Computed values

When NiCu [C2/m] is calculated with DFT (PBEsol), the electronic DOS in a window of about ±0.2 eV centered on the Fermi energy is 1.074 states/eV per atom, the average Fermi velocity is 2.355 10⁵ m/s, the spin polarisation near the Fermi level is -26.69 % and the maximum spin magnetic moment on a single atom is 0.126 μ_B.

We ran HSE06@PBE on AsNa₃Se₄ [P-42₁c] and found that its calculated bandgap energy is 1.3 eV.

We ran DFT (PBEsol) on Ba₂O₈Pt₃Zr₂ [I4/mmm] and found that its theoretical density is 8.616 g/cm³, its mean nearest-neighbor separation is 2.186 angstrom, its a-axis lattice constant is 4.035 angstrom, its unit cell dimension c is 27.71 angstrom and its mean Pt-site bond distance (CN = 4) is 2.039 angstrom.

When ordered BaZr₀.₅Ti₀.₅O₃ [Pmm2] (+1% biaxial strain parallel to (001)) is calculated with DFT (PBE), the E_strain is 2.427 meV per atom and the average of the two in-plane principal stresses (tension taken as positive) is 2.886 GPa.

When C₂MgSc₂ [P-6m2] (-0.5% biaxial strain parallel to (0001)) is calculated with DFT (PBE) (remark: without LO-TO splitting), the highest phonon wavenumber at q = 0 (without LO–TO splitting) is 590 cm^-1.

We ran WC on CaF2-type NiSi₂ (+3% biaxial strain parallel to (001)) and found that its electronic DOS in a window of about ±0.2 eV centered on the Fermi energy is 0.305 states/eV per atom and its average Fermi velocity is 6.757 10⁵ m/s.

We ran PET-OMAD-S (machine-learned potential) on AlBe₂Hf₂Sb [P-6m2] (-1.6% biaxial strain parallel to (0001)) and found that its E_strain is 5.135 meV per atom and its average of the two in-plane principal stresses (tension taken as positive) is -3.384 GPa.

When InS [P6₃/mmc] is calculated with PBE+D3(BJ), the B0 is 31 GPa.